Calculated properties

Formula; Symmetry; Case; Functional; Density of states N(E) averaged over approximately E_F ± 0.2 eV [states/eV per atom]
tetragonal WSi2; I4/mmm; (001) surface, 11.7 Å film; revPBE; 0.483
TiNb3C2N2; P-6m2; (11-20) surface plane, 6.1 Å thick layer; r²SCAN; 0.417